Ca6 Cd3 In2 Mg1 [I4mm] by SOGGA -> volume 27.3 A^3/atom
C4 Ge2 Pb5 Sn1 [P1] by BEEF-vdW -> volume 23.5 A^3/atom
Pb2 S1 Te3 Zn2 [Pm] by OFR2 -> electron effective mass 0.16 m₀
chalcopyrite CuGaSe$_{2}$ by DFT-HSE06 -> heat of formation -0.64 eV atom⁻¹; vs observed: formation enthalpy -316.6 kJ/mol
Ca2Zn2SiGe [C2/m] by PET-OMat-S (machine-learned potential) -> G$_{VRH}$ 34.68 GPa, Young's modulus (Voigt–Reuss–Hill average) 82.92 GPa, largest normal-mode wavenumber at the simulation cell's Brillouin-zone center 308.9 1/cm, mixing energy relative to CaZnSi and CaZnGe in the P63/mmc structure 0.557 meV per atom, Poisson's ratio (Voigt–Reuss–Hill average) 0.196, v$_{L}$ (polycrystal) 4.774 km/s
half-Heusler MgCuSb [F-43m] by DFT-r2SCAN (remark: doubtful) -> electron-phonon coupling constant λ 0.112, electronic MFP λ$_{e}$ (T = 300 K) 24.64 nm
LaAgSi [I41md], +2.4% biaxial strain in the (001) plane by DFT-r2SCAN -> lowest ω$_{opt}$(Γ) (< 0 if imaginary) 65.75 1/cm
Si5 Sn3 [R3m] by PET-MAD-S 1.6 (machine-learned potential) -> lowest ω$_{opt}$(Γ) (< 0 if imaginary) 37.67 1/cm